Calculated properties

Within r2SCAN+D3(BJ), r-BS is found to have a calculated bandgap of 2.22 eV. In the lab, it shows an optical gap of 3.1 eV (rhombohedral (r-BS), powder, absorption onset at 400 nm, p-type, UV-vis absorption).
Within MACE-MPA-0 (machine-learned potential), CdV2Te4 (space group #12) (in the MgV2Te4 lattice) is found to have a lowest optical phonon frequency at Γ (imaginary shown as negative) of 47.23 1/cm.